First-principles data

## La2Rh2Al (Immm, orthorhombic)
r2SCAN results
elastic constant (C11): 135 GPa
elastic constant (C12): 58.6 GPa
elastic constant (C13): 91.1 GPa
elastic constant (C22): 138 GPa
elastic constant (C23): 56.7 GPa
elastic constant (C33): 128 GPa

## YPTeS3 (P-1, triclinic)
r²SCAN+rVV10 results
elastic constant (C45): 0.1 GPa
elastic constant (C46): -2.4 GPa
elastic constant (C56): 3.1 GPa

## Zr3NiIr2InGa2 (Amm2, orthorhombic)
r2SCAN results
elastic constant (C11): 169 GPa
elastic constant (C12): 149 GPa
elastic constant (C13): 140 GPa
elastic constant (C22): 262 GPa
elastic constant (C23): 98.8 GPa
elastic constant (C33): 262 GPa

## Ti2IrIn (P4/mmm, tetragonal)
r2SCAN results
elastic constant (C11): 303 GPa
elastic constant (C12): 72.4 GPa
elastic constant (C13): 78.2 GPa
elastic constant (C33): 222 GPa
elastic constant (C44): 81.9 GPa
elastic constant (C66): 63.4 GPa

## C12H10F3N3O (P-1, triclinic)
r²SCAN+rVV10 results
elastic constant (C44): 8.1 GPa
elastic constant (C55): 3.4 GPa
elastic constant (C66): 5.0 GPa
elastic constant (C14): -0.2 GPa
elastic constant (C15): -1.8 GPa
elastic constant (C16): -0.4 GPa

## YIr6B5 (C2/m)
r2SCAN results
elastic constant (C46): 15.7 GPa

## Zr4PSe5 (C2/m)
r2SCAN results
elastic constant (C44): 50.3 GPa
elastic constant (C55): 31.0 GPa
elastic constant (C66): 41.9 GPa
elastic constant (C15): 4.7 GPa
elastic constant (C25): -10.0 GPa
elastic constant (C35): -10.5 GPa

## ScPdGa (Pnma)
r2SCAN results
elastic constant (C44): 55.1 GPa
elastic constant (C55): 22.3 GPa
elastic constant (C66): 28.7 GPa

## iron(II) diphosphate (P-1, triclinic)
r²SCAN+U results
elastic constant (C45): -9.3 GPa
elastic constant (C46): -6.3 GPa
elastic constant (C56): -8.5 GPa

## Ba2Cu3Au (Fmmm, orthorhombic)
r2SCAN results
elastic constant (C11): 61.1 GPa
elastic constant (C12): 32.2 GPa
elastic constant (C13): 32.4 GPa
elastic constant (C22): 79.5 GPa
elastic constant (C23): 38.6 GPa
elastic constant (C33): 79.2 GPa

## molybdenum(VI) nitride trichloride (P-1, triclinic)
r²SCAN+rVV10 results
elastic constant (C44): 11.1 GPa
elastic constant (C55): 9.2 GPa
elastic constant (C66): 7.2 GPa
elastic constant (C14): 1.4 GPa
elastic constant (C15): -0.3 GPa
elastic constant (C16): 0.3 GPa

## ScHf2B6 (P6/mmm)
r2SCAN results
elastic constant (C11): 595 GPa
elastic constant (C12): 53.0 GPa
elastic constant (C13): 99.4 GPa
elastic constant (C33): 447 GPa
elastic constant (C44): 249 GPa

## La2Ir2Ga3 (C2/m, monoclinic)
r2SCAN results
elastic constant (C11): 126 GPa
elastic constant (C12): 98.5 GPa
elastic constant (C13): 75.1 GPa
elastic constant (C22): 181 GPa
elastic constant (C23): 93.1 GPa
elastic constant (C33): 158 GPa

## TiZn4 (Imma)
r2SCAN results
elastic constant (C11): 189 GPa
elastic constant (C12): 56.1 GPa
elastic constant (C13): 91.2 GPa
elastic constant (C22): 190 GPa
elastic constant (C23): 53.9 GPa
elastic constant (C33): 186 GPa

## Y2PtAg (P2_1/m, monoclinic)
r2SCAN results
elastic constant (C44): 37.5 GPa
elastic constant (C55): 21.8 GPa
elastic constant (C66): 33.9 GPa
elastic constant (C15): 8.4 GPa
elastic constant (C25): 2.8 GPa
elastic constant (C35): 1.7 GPa

## Sr6Ir5O15 (R32, rhombohedral)
r2SCAN results
elastic constant (C11): 147 GPa
elastic constant (C12): 59.7 GPa
elastic constant (C13): 76.9 GPa
elastic constant (C33): 282 GPa
elastic constant (C44): 28.8 GPa
elastic constant (C14): -4.0 GPa

## Co2Zn3Si (Fd-3m)
r2SCAN results
elastic constant (C11): 268 GPa
elastic constant (C12): 97.7 GPa
elastic constant (C44): 85.5 GPa

## Ca2RhTaO6 (P2_1/c, monoclinic)
r2SCAN results
elastic constant (C46): -5.8 GPa

## NaGe2VO6 (C2/c)
r²SCAN+U results
elastic constant (C46): 2.8 GPa

## Sc2NiGa2 (Amm2, orthorhombic)
r2SCAN results
elastic constant (C44): 60.3 GPa
elastic constant (C55): 32.4 GPa
elastic constant (C66): 66.6 GPa

## β-CsBiS2 (P2_1/c, monoclinic)
r²SCAN+rVV10 results
elastic constant (C44): 15.0 GPa
elastic constant (C55): 7.6 GPa
elastic constant (C66): 8.9 GPa
elastic constant (C15): -1.4 GPa
elastic constant (C25): 1.2 GPa
elastic constant (C35): 3.6 GPa

## CsAlF4·2H2O (C2/c, monoclinic)
r2SCAN results
elastic constant (C11): 56.4 GPa
elastic constant (C12): 24.6 GPa
elastic constant (C13): 34.0 GPa
elastic constant (C22): 41.6 GPa
elastic constant (C23): 18.8 GPa
elastic constant (C33): 51.5 GPa

## Ba5SrO6 (C2/m, monoclinic)
r2SCAN results
elastic constant (C44): 41.5 GPa
elastic constant (C55): 41.9 GPa
elastic constant (C66): 38.6 GPa
elastic constant (C15): -3.4 GPa
elastic constant (C25): 3.1 GPa
elastic constant (C35): -0.2 GPa

## Ag3Hf2F14 (P-1)
r2SCAN results
elastic constant (C45): 7.8 GPa
elastic constant (C46): 15.8 GPa
elastic constant (C56): 23.8 GPa